DFT results

Q: What does ωB97M-V/C-PCM//B3LYP-D4 give for the hydrolytic cleavage of Si-O in Si(OH)3-OH facilitated by NH3, in water (3 further explicit waters, etchant at 1 mol/L, associative path) (remark: this method missed its lab check; the change with temperature is unreliable)?
A: The log10 of the Eyring rate constant per bond (s⁻¹) at 80 °C and 1 M etchant is 2.3.

Task: estimate the ωB97M-V/C-PCM//B3LYP-D4 result for the wet-etch step in which aqueous HF2⁻ breaks the Sc-O bond of the Sc2O3 cluster model Sc(OH)2(H2O)-OSc(OH)2(H2O) (3 further explicit waters, etchant at 1 mol/L, a path on which the metal first binds the new group) (remark: this method missed its lab check; the change with temperature is unreliable; the metal has fewer neighbors than in many solids, so may react far more easily than its film; the metal may hold too few waters; ωB97M-V's barriers on metals are below measured ones; forms with a further bridge, which can be much lower, were left out).
Answer: log10 of the Eyring rate constant per bond (s⁻¹) at 80 °C and 1 M etchant 3.3

Task: estimate the r2SCAN-D4/SMD//B3LYP-D4 result for the two-HF pathway for Si–O cleavage in the Si(OH)F2-OSi(OH)3 model of SiO2 in aqueous solution (3 further explicit waters, etchant at 1 mol/L, its parts already together, associative path) (remark: this method missed its lab check; the change with temperature is unreliable).
Answer: log10 of the reaction rate per bond in 1/s from the Eyring equation at 80 °C with the preassociated etchant complex at 1 M 7.3

Task: estimate the ωB97M-V/C-PCM//B3LYP-D4 result for the aqueous oxidation of the Ge-Ge bond of Ge(OGeH3)(GeH3)2-GeH3 (a cluster model of germanium under its native oxide) by peracetic acid (3 further explicit waters, etchant at 1 mol/L, multistep oxidation) (remark: this method missed its lab check; the change with temperature is unreliable; probably too high, as this functional overestimates saddles with a long O-O bond; ωB97M-V's barriers for Ge and SiGe are far above those from measured etch rates).
Answer: log10 of the Eyring rate constant per bond (s⁻¹) at 80 °C and 1 M etchant -6.1

Task: estimate the ωB97M-V/C-PCM//B3LYP-D4 result for the H3PO4/H3O⁺ pathway for Si–N cleavage of the SiO_xN_y model cluster Si(OSiH3)2(NH2)-NHSiH3 in water (3 further explicit waters, etchant at 1 mol/L, its parts already together, associative path) (remark: this method missed its lab check; the change with temperature is unreliable; probably overstates the barrier, as another protonated group would leave first; ωB97M-V's Si-N barriers are far below those from measured etch rates).
Answer: log10 of the reaction rate per bond in 1/s from the Eyring equation at 80 °C with the preassociated etchant complex at 1 M 9.8 and log10 of the reaction rate per bond in 1/s from the Eyring equation at 160 °C with the preassociated etchant complex at 1 M 9.5

Task: estimate the ωB97M-V/C-PCM//B3LYP-D4 result for the Si-Si bond of the SiGe cluster model Si(OH)3-Si(SiH3)2GeH3 undergoing oxidation by peroxyacetic acid in aqueous solution (3 further explicit waters, etchant at 1 mol/L, multistep oxidation) (remark: this method missed its lab check; the change with temperature is unreliable).
Answer: log10 of the Eyring rate constant per bond (s⁻¹) at 80 °C and 1 M etchant -0.4

Q: What does PBE0-D3(BJ)/SMD//B3LYP-D4 give for the aqueous cleavage of the Si-Ge bond of Si(OH)2F-GeH3 (a cluster model of SiGe) by HF2⁻ (3 further explicit waters, etchant at 1 mol/L, associative path) (remark: this method missed its lab check; the change with temperature is unreliable; ωB97M-V's barriers for Ge and SiGe are far above those from measured etch rates)?
A: The log10 of the Eyring rate constant per bond (s⁻¹) at 80 °C and 1 M etchant is 4.5.

Q: What does ωB97M-V/C-PCM//B3LYP-D4 give for the aqueous oxidation of the Si-Si bond of Si(OH)3-SiF3 (a cluster model of silicon) by peracetic acid (3 further explicit waters, etchant at 1 mol/L, multistep oxidation) (remark: this method missed its lab check; the change with temperature is unreliable)?
A: The log10 of the Eyring rate constant per bond (s⁻¹) at 80 °C and 1 M etchant is 5.2.

Task: estimate the PBE0-D3(BJ)/SMD//B3LYP-D4 result for the aqueous cleavage of the Si-Si bond of Si(OSiH3)(SiH3)2-SiH3 (a cluster model of silicon under its native oxide) by HF2⁻ (3 further explicit waters, etchant at 1 mol/L, associative path) (remark: this method missed its lab check; the change with temperature is unreliable).
Answer: log10 of the Eyring rate constant per bond (s⁻¹) at 80 °C and 1 M etchant -1.6

Q: What does LC-ωPBE-D3(BJ)/SMD//B3LYP-D4 give for Si nitride Si-N scission by NH3 (Si(NH2)3-NH2 cluster, aqueous phase) (3 further explicit waters, etchant at 1 mol/L, associative path) (remark: this method missed its lab check; the change with temperature is unreliable; ωB97M-V's Si-N barriers are far below those from measured etch rates)?
A: The log10 of the Eyring rate constant per bond (s⁻¹) at 80 °C and 1 M etchant is 1.7.

Task: estimate the ωB97M-V/C-PCM//B3LYP-D4 result for aqueous Si-O scission with HF as the etching species (Si(OH)2F-OSiH3 cluster for SiO2) (6 further explicit waters, etchant at 1 mol/L, associative path) (remark: this method missed its lab check; the change with temperature is unreliable).
Answer: log10 of the Eyring rate constant per bond (s⁻¹) at 80 °C and 1 M etchant 4.4

Task: estimate the r2SCAN-D4/SMD//B3LYP-D4 result for the aqueous In–P oxidation reaction between H2O2 and the In(OH)2(H2O)–PH2 molecular cluster model of InP (no further explicit waters, etchant at 1 mol/L, multistep oxidation) (remark: this method missed its lab check; the change with temperature is unreliable; B3LYP-D4 and ωB97M-V disagree, so the saddle may be misplaced; the metal has fewer neighbors than in many solids, so may react far more easily than its film; the metal may hold too few waters; ωB97M-V's barriers on metals are below measured ones).
Answer: log10 of the Eyring rate constant per bond (s⁻¹) at 80 °C and 1 M etchant -1.3